Calculated properties

YAl3P4 (Cm)
functional: MACE-MPA-0 (machine-learned potential)
formation energy: -0.64 eV per atom

Hg2ZnSeTe2 (Imm2)
functional: DFT-PBEsol
formation energy: -0.27 eV per atom

wolframite-type scandium niobate
functional: DFT-PBEsol
remark: doubtful: it includes the strain energy of another functional's geometry
formation energy: -3.17 eV per atom

GaAl2As2P (P3m1)
functional: DFT-PBEsol
formation energy: -0.43 eV per atom

r-boron nitride
functional: DFT (LDA)
formation energy: -1.55 eV per atom
expt.: formation enthalpy -247.6 kJ/mol (r-BN (rhombohedral), 298 K, derived from measured w-BN to r-BN transformation enthalpy, transformation enthalpy calorimetry)

W2Se3Te (Pmn21)
functional: rev-vdW-DF2
formation energy: -0.41 eV per atom

Bi4I3Br (Cm)
functional: r²SCAN+D3(BJ)
formation energy: -0.55 eV per atom

PtS2 (platinum(IV) sulfide) (P-3m1)
functional: DFT-PBEsol
remark: doubtful: it includes the strain energy of another functional's geometry
formation energy: -0.42 eV per atom
expt.: formation enthalpy -108.8 kJ/mol

Rb4Au7Sn2 (R-3m)
functional: DFT-PBEsol
formation energy: -0.29 eV per atom

K2H6SnO6 (R-3)
functional: MACE-MPA-0 (machine-learned potential)
formation energy: -1.50 eV per atom

ScZrGa2Ge2 (Amm2)
functional: DFT-r2SCAN
formation energy: -0.57 eV per atom

GeTiO4 (Cmmm)
functional: DFT-PBEsol
formation energy: -2.45 eV per atom

B1 cesium bromide
functional: DFT-r2SCAN
remark: doubtful: it includes the strain energy of another functional's geometry
formation energy: -2.11 eV per atom
expt.: CsBr (Pm-3m): formation enthalpy -395 kJ/mol (298 K)

Sr3GaN3 (P63/m)
functional: DFT-PBE
remark: doubtful: it includes the strain energy of another functional's geometry
formation energy: -0.65 eV per atom

Ti3Nb3Al2C4 (P-3m1)
functional: DFT-PBEsol
formation energy: -0.74 eV per atom

Mg6Al3BS12 (Pm)
functional: PBE+D3(BJ)
remark: doubtful: it includes the strain energy of another functional's geometry
formation energy: -1.27 eV per atom